DFT results

Calculations on Mo on In's site in bixbyite In2O3 (space group Ia-3) (charge +2, spin 1/2, on the In site with 6 O at a mean 2.19 Å, about C2 symmetry, nucleus: In with 6 O at 2.17 to 2.22 Å, 5.12 Å from the atom with the most spin) with PBEsol on HSE06 geometries (remark: the isotropic part lacks core polarization) yield an isotropic ¹¹⁵In hyperfine coupling a of 56.7 MHz and an axial ¹¹⁵In hyperfine coupling b (A∥ = a + 2b) of 0.18 MHz.